Q: What does r2SCAN+SOC give for intermetallic Ca3Pd2Au7(100) surface (C2/m) (9.0 Å film)?
A: The density of states within about 0.2 eV of the Fermi level is 0.334 states/eV per atom.